Q: What does DFT (r2SCAN) give for the neutral Cs vacancy (8-fold site) in Cs₃CdCl₅ in I4/mcm (36 atoms per supercell, pure elements as reference)?
A: The formation enthalpy is 5.5 eV.

Task: estimate the DFT (LDA) result for the neutral Hf vacancy (next to 6 S) in Hf₂NbS₃Te₃ in P3m1 (36 atoms per supercell, pure elements as reference) (remark: doubtful: it includes the strain energy of another functional's geometry).
Answer: formation enthalpy 8.2 eV

Task: estimate the PET-OMat-S (machine-learned potential) result for neutral antisite Sn on the Se sublattice (site 4 of 4) in Sn₃PtS₄Se₄ in P3m1 (48 atoms per supercell, pure elements as reference) (remark: doubtful: it includes the strain energy of another functional's geometry).
Answer: formation enthalpy 0.8 eV

Q: What does PET-OMat-S (machine-learned potential) give for neutral C at an interstitial site in TaMo₃Ge₄Si₄ in Pm (24 atoms per supercell, pure elements as reference)?
A: The formation enthalpy is 2.7 eV.

Task: estimate the PET-OMAD-S (machine-learned potential) result for the neutral Au vacancy (next to 8 Ag and 4 Au) in Au₃Ag₂ in P4/m (30-atom cell, Au-rich growth conditions).
Answer: formation enthalpy 1.0 eV

Task: estimate the BEEF-vdW result for a neutral Pt vacancy (site 1 of 2) in Ba2Pt3 in C2/c (30-atom cell, Ba-rich) (remark: doubtful: it includes the strain energy of another functional's geometry).
Answer: formation enthalpy 0.2 eV

Task: estimate the r²SCAN+SOC result for a neutral C interstitial in Ba6AgN in R-3 (32-atom cell, from the pure elements) (remark: doubtful: it includes the strain energy of another functional's geometry).
Answer: formation enthalpy -0.2 eV

Task: estimate the hybrid DFT (HSE06) result for neutral antisite Pt on the Cu sublattice (site 2 of 3) in Pt₆AuCu₅ in Immm (36 atoms per supercell, pure elements as reference) (remark: doubtful: it includes the strain energy of another functional's geometry).
Answer: formation enthalpy 0.2 eV

Q: What does hybrid DFT (HSE06) give for neutral antisite Ti on the Hf sublattice in ordered Hf₀.₅Ti₀.₅Al₂ in F4̄3m (48 atoms per supercell, pure elements as reference) (remark: doubtful: it includes the strain energy of another functional's geometry)?
A: The formation enthalpy is 0.4 eV.

Task: estimate the DFT (LDA) result for the neutral Ga vacancy (4-fold site) in Ga₂Al₄N₃As₃ in P3m1 (36 atoms per supercell, pure elements as reference) (remark: doubtful: it includes the strain energy of another functional's geometry).
Answer: formation enthalpy 0.4 eV

Q: What does r²SCAN+SOC give for neutral antisite Rh on the Sb sublattice (site 3 of 3) in La₂Rh₃AuSb₄ in P4̄m2 (30 atoms per supercell, pure elements as reference) (remark: doubtful: it includes the strain energy of another functional's geometry)?
A: The formation enthalpy is 2.4 eV.

Q: What does PET-MAD-S 1.6 (machine-learned potential) give for the neutral Ag vacancy in AuAg₂ in I4/mmm (27-atom cell, Au-rich growth conditions)?
A: The formation enthalpy is 0.7 eV.

Task: estimate the hybrid DFT (HSE06) result for a neutral Bi-on-P antisite in CaMg2PBi in P3m1 (45-atom cell, from the pure elements) (remark: doubtful: it includes the strain energy of another functional's geometry).
Answer: formation enthalpy 0.9 eV

Task: estimate the SevenNet-0 (machine-learned potential) result for the neutral C vacancy (site 2 of 2) in Nb₈RuAl₃C₄ in Imm2 (32 atoms per supercell, pure elements as reference).
Answer: formation enthalpy 1.9 eV

Q: What does PET-MAD-S 1.6 (machine-learned potential) give for the neutral S vacancy in K₂HSBr in P2₁/m (40 atoms per supercell, pure elements as reference)?
A: The formation enthalpy is 2.5 eV.

Q: What does PET-OMat-S (machine-learned potential) give for the neutral Fe vacancy (site 1 of 4) in ordered W₀.₂₅Mo₀.₇₅Fe₂ in P3m1 (36 atoms per supercell, pure elements as reference)?
A: The formation enthalpy is 2.0 eV.

Task: estimate the DFT-PBEsol result for the neutral Ca vacancy in CaIn₂O₄ in Cmcm (28 atoms per supercell, pure elements as reference).
Answer: formation enthalpy 9.3 eV

Task: estimate the hybrid DFT (HSE06) result for a neutral In-on-Zr antisite (site 2 of 2) in Zr3In in P63/mmc (32-atom cell, Zr-rich) (remark: doubtful: it includes the strain energy of another functional's geometry).
Answer: formation enthalpy 0.9 eV

Q: What does DFT-PBEsol give for neutral antisite Cu on the Sn sublattice in CuSnBiSe₃ in P2₁/m (24 atoms per supercell, pure elements as reference) (remark: doubtful)?
A: The formation enthalpy is 1.3 eV.

Task: estimate the hybrid DFT (HSE06) result for the neutral Zn vacancy (site 2 of 2) in Hf₄CuZn₃ in P4/mmm (32 atoms per supercell, pure elements as reference) (remark: doubtful: it includes the strain energy of another functional's geometry).
Answer: formation enthalpy 1.9 eV

Task: estimate the hybrid DFT (HSE06) result for the neutral S vacancy in Pb₆S₂Se₃Te in P3̄m1 (36 atoms per supercell, pure elements as reference).
Answer: formation enthalpy 2.2 eV

Task: estimate the hybrid DFT (HSE06) result for the neutral Sc vacancy in Sc₂ZrAlC in P4/mmm (30 atoms per supercell, pure elements as reference) (remark: doubtful: it includes the strain energy of another functional's geometry).
Answer: formation enthalpy 3.7 eV

Q: What does DFT-PBEsol give for the neutral Zn vacancy (site 1 of 3) in Cd₄Zn₃Se₂Te₅ in R3m (42 atoms per supercell, pure elements as reference)?
A: The formation enthalpy is 2.2 eV.

Q: What does hybrid DFT (HSE06) give for neutral antisite Cu on the P sublattice in SrCuP in P6̄m2 (24 atoms per supercell, pure elements as reference) (remark: doubtful: it includes the strain energy of another functional's geometry)?
A: The formation enthalpy is 3.4 eV.